Computed values

We ran MACE-MPA-0 (machine-learned potential) on Ge5SSe2Te2 in R-3m (at 1 gigapascals) and found that its volume is 23.4 Å³ per atom. We ran PET-OMat-S+D3(BJ) (machine-learned potential) on C5H5NO3S in P21/c (at 6 GPa) and found that its softest optical mode frequency at q = 0 (negative if unstable) is 37.90 1/cm. We ran MACE-MPA-0 (machine-learned potential) on ErSc2Ga4 in I4/mmm and found that its ΔHf is -0.61 eV/atom. We ran r2SCAN+D3(BJ) on TiSnTaSe6 in P3m1 and found that its a is 3.626 Å, its c-axis lattice parameter is 18.50 Å, its theoretical density is 6.474 g cm⁻³ and its mean nearest-neighbor separation is 2.614 Å. When Mg7S2Se2Te3 in R3m is calculated with PBEsol, the harmonic mean of the directional hole effective masses is 0.503 m0. We ran PBEsol on Ca2TaN3 in C2/m and found that its softest optical mode frequency at q = 0 (negative if unstable) is -50.50 1/cm. We ran N12 on In3Al2P3As2 in R3m ((0001) in-plane biaxial strain of -2.4%) and found that its theoretical VBM–CBM gap is 0.71 eV. We ran r2SCAN+D3(BJ) on Pt3Se4Te2 in Cm (at 3 gigapascals) and found that its volume is 20.8 Å³ per atom. When Cd2Pb3S3Se2 in R-3m is calculated with HSE06, the theoretical minimum direct band gap is 1.304 eV and the median of the optical transition energies is 3.791 eV. When RbBaRhF6 in F-43m is calculated with PBEsol, the ΔHf is -2.69 eV/atom. When Cd5HgS3TeSe2 in Cm is calculated with LDA, the theoretical VBM–CBM gap is 0.00 eV. We ran MS2 on CaWF6 in Fm-3m (remark: doubtful: it includes the strain energy of another functional's geometry) and found that its ΔHf is -2.71 eV/atom. When K2MgBr2Cl2 in I4/mmm is calculated with PET-MAD-S 1.6 (machine-learned potential), the ΔHf is -2.14 eV/atom. When Tl2SeCl4Br2 in I4/mmm (+3% biaxial strain in the (001) plane) is calculated with HSE06, the theoretical VBM–CBM gap is 2.85 eV. When Li2HCl in R-3m ((0001) in-plane biaxial strain of +1%) is calculated with WC, the harmonic mean of the directional hole effective masses is 0.787 m0, the strain energy Es is 0.653 meV/atom and the mean in-plane stress (negative in compression) is 0.822 GPa. When Au2Co2TeO6 in C2/m (+1.5% biaxial strain in the (010) plane) is calculated with r2SCAN, the a is 5.429 Å, the length of lattice vector b is 9.177 Å, the c-axis lattice parameter is 6.431 Å, the theoretical density is 7.852 g cm⁻³, the mean nearest-neighbor separation is 1.993 Å and the shortest center-to-vertex distance in the Te coordination polyhedron is 1.915 Å.